With HSE, we obtain for Ba3Bi4O12 (space group Im-3m) a calculated E_gap with SO coupling of 0.00 eV.
With r2SCAN+rVV10, we obtain for La5Si2Sb2 (space group Cmce) a calculated E_gap with SO coupling of 0.00 eV.
Calculations on KAcAu2As2 (space group P-3m1) with HSE yield a calculated E_gap with SO coupling of 0.10 eV.
Calculations on Ba4PI3 (space group Cmmm) with HSE yield a calculated E_gap with SO coupling of 0.00 eV.
With r²SCAN, we obtain for Ni3Pt7 (space group C2/m) a calculated E_gap with SO coupling of 0.00 eV.
With r²SCAN, we obtain for LaPtZn (space group P-62m) a calculated E_gap with SO coupling of 0.00 eV.
Calculations on Ti2IrPdAl2 (space group P-6m2) with r²SCAN yield a calculated E_gap with SO coupling of 0.00 eV.
With HSE, we obtain for Y3ScSn2C (space group Immm) a calculated E_gap with SO coupling of 0.00 eV.
With r²SCAN, we obtain for VSb2 (space group I4/mcm) a calculated E_gap with SO coupling of 0.00 eV.
With r²SCAN, we obtain for Y3Zn3Sn2 (space group Cmcm) a calculated E_gap with SO coupling of 0.00 eV.
Calculations on L11 CoPt with r²SCAN yield a calculated E_gap with SO coupling of 0.00 eV. Measurements on CoPt (phase not stated) find a band gap of 0 eV (metallic, no gap).
With HSE, we obtain for InSbSe2 (space group R-3m) a calculated E_gap with SO coupling of 0.00 eV.
With r²SCAN, we obtain for La6IrSn2 (space group P-62m) a calculated E_gap with SO coupling of 0.00 eV.
Calculations on Fr2CrI6 (space group Fm-3m) with r2SCAN+U+rVV10 yield a calculated E_gap with SO coupling of 0.00 eV.
Calculations on AuBi2As (space group R3m) with HSE yield a calculated E_gap with SO coupling of 0.00 eV.
Calculations on PuRhP (space group P63/mmc) with r²SCAN yield a calculated E_gap with SO coupling of 0.00 eV.